First-principles data

K_i in cristobalite-like GeSe2 [I-42d] was studied in HSE06 (remark: this charge state isn't settled), where its closest potassium–selenium distance, charge state -1 equals 2.90 Å and its closest potassium–selenium distance, charge state -3 equals 2.96 Å.
La on Zr's site next to N on O's site in HfZrO4 [Pc] (polar orthorhombic phase, Hf and Zr in alternate (001) planes, charge +1, spin 1/2, on the O site with 2 Hf and 2 Zr at a mean 2.19 Å, about C1 symmetry, nucleus: O with 1 N at 1.35 Å, 1 Zr at 2.25 Å and 2 Hf at 2.33 to 2.45 Å, 1.35 Å from the atom with the most spin) was studied in r2SCAN on HSE06 geometries (remark: in a test radical the isotropic part was over 25% off the all-electron value), where its isotropic ¹⁷O hyperfine constant A_iso equals -35.8 MHz and its ¹⁷O anisotropic hfi parameter (A∥ − a)/2 equals -37.8 MHz.
Within LAK on r2SCAN geometries, Ge (Fd-3m) with Be on 0.781% of the Ge sites (3.4×10²⁰ cm⁻³) (periodic array of neutral dopants, at the undoped r2SCAN lattice, no spin-orbit coupling, conduction band edge taken at L) (remark: not checked against measurements) is found to have a valence band maximum minus Fermi energy for the pristine crystal with an equal number of holes in the rigid-band picture of 0.322 eV and a density of states at the Fermi energy for a rigid-band model of the pristine host with equal hole density of 3.5e+21 per eV per cm³.
Within r2SCAN+rVV10, the etch step (*Si)3Si(OH) + H2O(g) + H2O(g) → (*Si)2Si(OH)2 + *SiH + H2O(g) (H2O breaking the Si-Si back bond, with a second H2O as the proton's relay) on Si(111) surface with each topmost Si atom capped by a single OH (1.15 nm² surface cell) (remark: this method missed its lab check on barriers; a barrierless path may exist; a higher saddle may lie on the way; the saddle covers only a later part of the step; the saddle covers only part of the step) is found to have a transition-state energy relative to the adsorbed products of 1.83 eV.
A Ga atom (bonded to 5 O; 2.76 Å from the defect) at an O vacancy (charge 0; the missing O was bonded to 2 In and 2 Ga; nearest metals Ga at 1.6 Å, In at 1.8 Å, In at 2.5 Å, Ga at 2.8 Å and Zn at 2.9 Å) in a-InGaZnO (In:Ga:Zn = 2:3:1) was studied in r²SCAN (remark: such values missed their lab check; a learned potential made the glass), where its ⁷¹Ga quadrupolar coupling constant C_Q equals 14.7 MHz and its quadrupolar asymmetry equals 0.13.
Within PBEsol, a lone Zn ad-atom on Rh(111) is found to have a shortest adatom–Rh bond length at the saddle point of the hop with the lowest activation energy of 2.42 Å, an adatom height at the transition state of the easiest hop, relative to the clean surface's outermost atom of 1.98 Å, a Bader charge at the transition state of the lowest-barrier hop of 0.34 e and an adatom spin moment magnitude (Hirshfeld) at the lowest-barrier hopping saddle point of 0.00 μB.
the reaction Si2H6* → SiH3SiH2* + H* on Si-terminated MnP-type RhSi(011) (axes b < a < c) precovered with 4.4 CH2CHCH2 per nm² (surface cell area 1.58 nm²) was studied in r2SCAN+rVV10//rev-vdW-DF2 (remark: not checked against measurements; an adsorbed state may be short-lived; the layer rearranges into a higher form than its reference, and a lower one may exist), where its energy of reaction with all species adsorbed separately equals -1.25 eV.
Within HSE06 ΔSCF on r2SCAN+rVV10 geometries, a C atom (bonded to 2 H and 2 C; one of 2 alike) of intact adsorbed BuNH2 on hydroxylated anatase TiO2(001), with 4.7 terminal OH per nm² (coverage 0.78 per nm²) (remark: the real surface's full reconstruction is left out; at best metastable, as a reacted form is lower) is found to have a C 1s core ionization energy (relative to the vacuum level of the surface with no adsorbate, calibrated using one experimental peak) of 290.50 eV.
one adsorbed Au atom on the bare (110) surface of RuAl was studied in rev-vdW-DF2, where its distance to the closest Al atom at the energetically most favorable site equals 2.59 Å, its vertical adatom height in the most favourable adsorption site, referenced to the clean surface's outermost atom equals 2.12 Å, its Bader charge at the most stable site equals -0.51 e and its Hirshfeld spin moment (absolute value) of the adsorbed atom at its global-minimum adsorption site equals 0.00 μB.
Ga on As's site next to Ga on As's site in zinc-blende GaAs [F-43m] (charge -1, spin 1/2, about C1 symmetry, nucleus: As with 4 Ga at 2.44 to 2.47 Å, 3.93 Å from the atom with the most spin) was studied in r2SCAN on HSE06 geometries (remark: sensitive to the k-mesh), where its arsenic-75 quadrupolar coupling constant CQ equals -39.7 MHz and its spin density integrated over the atom's Voronoi cell equals 0.067 electrons.
Within r2SCAN+rVV10, the etch step (*N)SiF3 + CH3F(g) → *N(CH3) + SiF4(g) (CH3F breaking the last Si-N back bond; once the site has reacted with 2 HF) on amorphous Si3N4 surface with 4.3 F/nm² and 4.3 NH/nm² (reacting Si initially has nearest neighbors F at 1.57, 1.58 and 1.58 Å and N at 1.67 Å and loses its bond to the one at 1.67 Å, 1.16 nm² cell) (remark: not checked against measurements; its edge-sharing tetrahedra may be unusually reactive; one patch of a glass that a learned potential made; one site of one small amorphous model; the surface is metastable, as it has a lower form) is found to have a reaction energy ΔEr (free reactants → free products) of -0.63 eV, a ΔE (separated reactants → adsorbed products) of -0.99 eV and a desorption energy E_des of the volatile product of 0.36 eV.
Mg diffusion along the coincidence interface of Mo(110) with Ti-terminated TiN(111) (matched at 14:13 surface cells, rotated by 0.8°, TiN strained by 0.2% and -2.7%) was studied in r²SCAN (remark: this method missed its lab check; an idealized interface), where its total activation energy for diffusion along [-111] equals 4.17 eV, its total activation energy for diffusion along [1-12] equals 4.17 eV, its activation energy in the easiest direction minus the bulk value equals -0.15 eV and its Ea,gb(min) − Ea,bulk + ΔE_seg equals -0.18 eV.
Within ωB97X-D3(BJ), the gas-phase ligand-exchange TS for SnCl4 + SiH(CH3)3 → SnHCl3 + SiCl(CH3)3 (singlet-state reaction) is found to have a length of the developing silicon–chlorine bond of 2.57 Å and a Mayer bond order (MBO) of the Si–Cl bond being formed of 0.46.
An added Nb atom in TiTaN2 [I41/amd] (an ordered alloy, having taken the site of one Ti, which it pushed off) was studied in r²SCAN, where its Nb Bader charge equals 1.51 e, its local magnetic moment on Nb equals 0 μB, its relaxation volume ΔV_rel equals 24.9 Å³, its d_min(Nb-N) equals 2.19 Å and its d_min(Nb-Ta) equals 2.79 Å.
Within HSE06 ΔSCF on r2SCAN+rVV10 geometries, an N atom (in C12H29N3Ta; bonded to C and Ta) of the adsorbed product of the step O-H* + Ta(NtBu)(NEt2)3 → O-Ta(NtBu)(NEt2)2* + HNEt2 on non-crystalline Ta2O5 carrying 4.7 OH per nm² of surface (at a coverage of 0.79/nm²) (remark: not checked against measurements; one small patch, and a learned potential made the glass; the surface is metastable, as it has a lower form; the product may have lower forms) is found to have a core-level N 1s binding-energy shift (relative to N bonded to C and Ta in gaseous Ta(NtBu)(NEt2)3) of -1.11 eV.
Within TASK on r2SCAN geometries, Se-doped InN (P63mc, 1.39% of N sites substituted, 4.5×10²⁰ cm⁻³) (neutral dopants arranged periodically, fixed undoped r2SCAN cell, without spin-orbit interaction) (remark: not checked against measurements) is found to have an electron–dopant scattering potential (rms matrix element × cell volume) for states 0.37 Å⁻¹ apart and 0.90 eV from the band edge of 43 eV Å³.
Hf on Al's site next to a vacancy of O in θ-Al2O3 [C2/m] (charge 0, spin 1/2, on the Al site with 6 O at a mean 1.93 Å and the O site with 3 Al at a mean 1.79 Å, about Cs symmetry, nucleus: O with 3 Al at 1.79 to 2.03 Å and 1 Hf at 2.15 Å, 2.15 Å from the atom with the most spin, mean of 2 alike) was studied in HSE06, where its isotropic ¹⁷O hyperfine constant A_iso equals -0.67 MHz, its ¹⁷O anisotropic hfi parameter (A∥ − a)/2 equals -2.17 MHz, its ¹⁷O quadrupolar coupling constant CQ equals -1.32 MHz, its η_EFG equals 0.70, its spin density integrated over the atom's Voronoi cell equals 0.029 electrons and its p contribution to the site's PAW-sphere spin magnetisation equals 0.005 electrons.
Within ωB97X-D3(BJ), gaseous SbH2(NiPr2) (name: (diisopropylamido)dihydridoantimony) is found to have a q_Hirshfeld(Sb) of 0.26 e, a min. Hirshfeld charge, single terminal H on central Sb of -0.08 e, a highest Hirshfeld charge on a terminal H atom bonded to the central Sb of -0.07 e and a q_Hirsh(NiPr₂) of -0.12 e.
Sb/Ir(100), single adatom at a close-packed step was studied in r2SCAN+rVV10, where its energy change for attachment to the step from the lower terrace, relative to the terrace site equals 0.114 eV.
Within harmonic transition-state theory on RPBE//rev-vdW-DF2, the decomposition of adsorbed SiH2Cl2 to adsorbed SiH2Cl and adsorbed Cl on silicon-terminated C54 TiSi2(111) with 5.9 preadsorbed iodine atoms per square nanometer (surface cell area 1.36 nm²) (remark: the layer has a lower arrangement that the search missed; the surface itself rearranges; counts from the reactant's rearranged layer; the saddle is mainly another motion than the bond's breaking) is found to have a log10(reaction probability per collision from the gas) at 300 °C, site blocking by the layer ignored of -23.7.
Within r2SCAN+rVV10, the reaction Sn* + 4 F* + 2 SiI4(g) → Sn vacancy + SnF2I2(g) + 2 SiFI3(g) at a top Sn atom (originally bonded to 5 O and 1 F) on fluorinated rutile SnO2(110), with 9.3 F per nm² (1.29 nm² cell) (remark: this method missed its lab check on which materials etch; sensitive to the slab's thickness) is found to have an overall ΔE per removed atom of 3.42 eV.
Within r2SCAN+rVV10, the reaction O-Fe(C5H5)* + O3 → O-Fe(C5H5O3)* (oxidant's insertion; following O-H* + FeCp2 → O-Fe(C5H5)* + CpH; the grafted Fe is bonded to one O and one OH of the surface) on α-cristobalite SiO2(101) surface with a single-silanol density of 4.9 nm⁻² (1.63 nm² surface cell) is found to have a Bader net atomic charge on the reacting Fe atom, transition state of 1.24 e.
Within r2SCAN+rVV10, a shorted capacitor of wurtzite Al0.67Sc0.33N (0001) between Mo(110) electrodes (8 cation planes thick, ordered alloy with zigzag chains of the rarer cation, bcc Mo strained to fit the film, abrupt single-domain model, with 1/3 N removed for each outermost cation at its top interface, polarized away from the top interface, at the interface that the polarization points away from) (remark: not checked against measurements) is found to have an areal density of Sc(film)–Mo(electrode) contacts of 18.1 per nm², a minimum Sc(film)–Mo(electrode) interatomic distance d_min of 2.62 Å and a mean contact distance between the film's scandium and the electrode's molybdenum atoms of 3.29 Å.
Within r²SCAN, Ru [P63/mmc] (in shear on (11-20) along [0001], other stresses relaxed) (remark: not checked against measurements; in r2SCAN an instability sets in before the peak) is found to have an engineering shear strain γm corresponding to the stress maximum of 17.5 %.
Within r²SCAN, a Cd_Ga-V_N pair in GaN (net charge 0 e) (remark: such values missed their lab check) is found to have a N 1s binding-energy shift from the defect-free crystal in the initial-state approximation (average of 3 atoms 2.7 Å from the defect center) of -0.54 eV, an initial-state chemical shift of the nitrogen 1s binding energy for one atom 3.1 Å from the centre of the defect, referenced to the perfect lattice of 0.16 eV, a N 1s binding-energy shift from the defect-free crystal in the initial-state approximation (average of 3 atoms 3.3 Å from the defect center) of 0.18 eV, a N 1s binding-energy shift from the defect-free crystal in the initial-state approximation (average of 2 atoms 3.6 Å from the defect center) of 0.27 eV and a N 1s binding-energy shift from the defect-free crystal in the initial-state approximation (average of 2 atoms 3.8 Å from the defect center) of 0.24 eV.
Within r2SCAN on r2SCAN+rVV10 geometries, a W atom (in F5W; bonded to 5 F, and to O of the surface) of reacted WF6 (split into F5OW (with O from the slab, with no bond to the surface) and F (on Mg)) on MgO(111) (hydroxylated, bridging OH: 13.1 nm⁻²) (at a coverage of 1.09/nm²) (remark: other products may be lower; less sure, as electrons probably drifted into a level that the hole pulls down) is found to have a W Bader charge (core-hole state, incl. hole charge) of 3.16 e and a gain in QTAIM electron population of the adsorbate due to the core hole (exaggerates the charge transfer) of 0.39.
N adatom on a bare TaC(100) slab (surface coverage 0.78 /nm²) was studied in vdW-DF2 (remark: the same calculation in r2SCAN+rVV10 missed its lab check), where its adsorption energy (negative if bound) equals -5.24 eV and its adsorption energy E_ads, with ½ E(N2) as the adsorbate reference equals -0.12 eV.
Within r²SCAN, a Zn atom (neighbours O at 1.93, 2.04 and 2.04 Å; H at 1.69 Å; nearest metal Zn at 2.70 Å; 1.69 Å from the defect) at an O vacancy holding one H (charge 0; as H on metal; the missing O was bonded to 1 Ga and 3 Zn; nearest metals Zn at 1.7 Å, Zn at 1.9 Å, Ga at 2.1 Å, Zn at 2.2 Å and In at 3.4 Å) in a-InGaZnO4 (remark: not checked against measurements; a learned potential made the glass; it may ionize in a larger cell; the isotropic part lacks core polarization; this form is never the stable one in HSE06) is found to have a ⁶⁷Zn isotropic hyperfine parameter A_iso of -17.3 MHz, a ⁶⁷Zn HFC tensor principal value of least magnitude of -8.0 MHz, a principal value of A(⁶⁷Zn) with the second-largest magnitude of -17.6 MHz and a largest-magnitude principal value of the ⁶⁷Zn hyperfine tensor of -26.2 MHz.
Mn_i in B20 RuSi was studied in r2SCAN with HSE06 band edges (remark: an unsure finite-size correction; a lower state may be missing; a charge may not be stable; this method missed its lab check on levels), where its zero-phonon line for hole capture in charge state -1 equals 0.55 eV.
Within r2SCAN+rVV10, chlorotrimethylsilane on the bare TiC(100) surface (coverage 0.82 per nm², reacted: split into SiC3H9 (on C) and Cl (on Ti), 1 Si-Cl bond opened) (remark: this method missed its lab check; other products may be lower) is found to have a reaction energy for chemisorption from the gas, with reaction at the surface (negative = exothermic) of -1.29 eV.
Within PBEsol (partly with r2SCAN force constants) + T-matrix and Boltzmann transport, W on Si's site in 4H-SiC [P63mc] (4H polytype, quasi-cubic (k) Si site, charge +1, 1 unpaired electron, no free-carrier scattering, averaged over directions) (remark: the same calculation in r2SCAN missed its lab check on dopants that give free carriers; the defect's scattering is probably a little low; leaves out scattering by the defect's spin or reorientation; rough, as its electronic state depends on the k-points; the force constants are rough; sensitive to a small gap between the defect's levels) is found to have a critical defect concentration for a 10% drop in κL at 300 K of 5.7e+17 cm⁻³ and a critical defect concentration for a 50% drop in κL at 300 K of 1.3e+19 cm⁻³.
An O atom (bonded to 2 Ga and 1 Zn; 2.59 Å from the defect) at interstitial H (charge -1; as H on metal; nearest metals Ga at 1.6 Å, Ga at 2.3 Å, Ga at 2.8 Å, Ga at 2.9 Å and Zn at 3.0 Å) in non-crystalline Ga-Zn oxide of metal composition Ga:Zn = 5:1 was studied in r²SCAN (remark: such values missed their lab check; a learned potential made the glass; usually not the lowest form at this charge), where its ¹⁷O NMR quadrupolar coupling parameter C_Q equals 5.30 MHz and its quadrupolar asymmetry equals 0.47.